DFT results

1. free-standing α-Al2O3(11-20) slab (corundum, R-3c) with 6 cation layers, indexed in a 4.8 × 4.8 × 13.0 Å basis, double-sided H2O adsorption, 4 per side per 36 Å² cell: r2SCAN+rVV10 (remark: not checked against measurements) surface stress σs parallel to the 5.12 Å side of the cell (+ tensile, − compressive) -3.29 N/m, surface stress in the in-plane direction orthogonal to the 5.12 Å edge of the surface cell (positive values tensile) -0.49 N/m, surface shear stress magnitude along the 5.12 Å cell vector 0.84 N/m
2. 8-cation-layer brookite TiO2(100) slab in vacuum, bare slab, Miller indices for a 9.2 × 5.4 × 5.1 Å cell: r2SCAN+rVV10 (remark: not checked against measurements) surface stress σs parallel to the 5.12 Å side of the cell (+ tensile, − compressive) -4.46 N/m, surface stress in the in-plane direction orthogonal to the 5.12 Å edge of the surface cell (positive values tensile) -1.37 N/m, surface shear stress magnitude along the 5.12 Å cell vector 0.00 N/m